First-principles data

1. alpha-Al$_2$O$_3$ [R$\bar{3}$c], P$_{\mathrm{O}}$ center, total magnetization (μB): 0 for q = +7, 1 for q = +6: r2SCAN meta-GGA (remark: it has rearranged away from the named sites; one charge is never the lowest (negative U); the same atoms are lower as another defect; an unsure charge correction; this method missed its lab check) transition level above valence band (+7/+6) 2.50 eV, transition level below conduction band (+7/+6) 4.65 eV
2. Ti3SiC2 [P63/mmc], Ru migration by the vacancy mechanism, on Si's site, paired with a vacancy of Si: PBEsol on r2SCAN geometries (remark: not checked against measurements) solute-vacancy binding energy (positive if they attract) 0.06 eV
3. A15 Mo$_3$Ge, after r2SCAN structural relaxation: PBEsol + Boltzmann transport with a constant mean free path (remark: the same calculation in r2SCAN missed its lab check; the mean Hall coefficient's sign depends on the scattering that is assumed) ordinary weak-field Hall coefficient at 295 K (negative if electron-like) -0.570 ×10⁻¹⁰ m³/C
4. gas-phase reaction Al(CH3)3 + cyclo[OSiH2OSiH2] → Al(OSiH2OSiH2CH3)(CH3)2, second reactant: a molecular model of a siloxane ring of two Si; surface modeled: silica: r2SCAN-D4//ωB97X-D3(BJ) (remark: not checked against measurements) activation enthalpy at 298 K (from separated reactants, singlet path) -64.9 kJ/mol